Calculated properties

With DFT-HSE06, we obtain for orthorhombic cadmium mercury telluride (Cd2HgTe3) (space group #36) (remark: doubtful: it includes the strain energy of another functional's geometry) an energy of mixing from HgTe and CdTe in the P63mc structure of 2.481 meV/atom.